First-principles data

## Nb-substituted perovskite KTaO3 (4 Nb on Ta sites per 8 formula units), one quasi-random cell, stress-free, space group Cc
DFT (PBEsol) results
remark: not checked against measurements
ω_min of the optical phonons at Γ (40-atom cell, nonanalytic term excluded): 67 cm-1
highest zone-centre optical phonon frequency in the 40-atom cell without LO-TO splitting: 904 cm-1

## perovskite-type BaZrO3 with 2 Bi and 1 vacancy, both on the Ba sublattice, per 8 formula units, lowest arrangement found, stress-free, space group P4mm
DFT (PBEsol) results
remark: not checked against measurements
ω_min of the optical phonons at Γ (39-atom cell, nonanalytic term excluded): 48 cm-1
highest zone-centre optical phonon frequency in the 39-atom cell without LO-TO splitting: 790 cm-1

## rutile cell of 16 TiO2 formula units with 1 Ti replaced with Bi and 1 H inserted interstitially, lowest arrangement found, stress-free, space group P1
DFT (PBEsol) results
remark: not checked against measurements; the rutile cell can't hold a distortion that may lower it
ω_min of the optical phonons at Γ (49-atom cell, nonanalytic term excluded): 34 cm-1
highest zone-centre optical phonon frequency in the 49-atom cell without LO-TO splitting: 3278 cm-1

## Ba5Ti4O13 member of the Ruddlesden-Popper homologous series, stress-free, space group Fmm2
DFT (PBEsol) results
remark: not checked against measurements
ω_min of the optical phonons at Γ (44-atom cell, nonanalytic term excluded): 53 cm-1
highest zone-centre optical phonon frequency in the 44-atom cell without LO-TO splitting: 761 cm-1

## perovskite cell of 8 BaZrO3 units with co-substitution of 1 Zr by Y and 1 O by F, lowest arrangement found, stress-free, space group Cm
DFT (PBEsol) results
remark: not checked against measurements
ω_min of the optical phonons at Γ (40-atom cell, nonanalytic term excluded): 40 cm-1
highest zone-centre optical phonon frequency in the 40-atom cell without LO-TO splitting: 773 cm-1

## perovskite cell of 8 SrTiO3 units with co-substitution of 2 Sr by Bi and 2 Ti by Sc, one quasi-random cell, stress-free, space group Cc
DFT (PBEsol) results
remark: not checked against measurements
ω_min of the optical phonons at Γ (40-atom cell, nonanalytic term excluded): 41 cm-1
highest zone-centre optical phonon frequency in the 40-atom cell without LO-TO splitting: 791 cm-1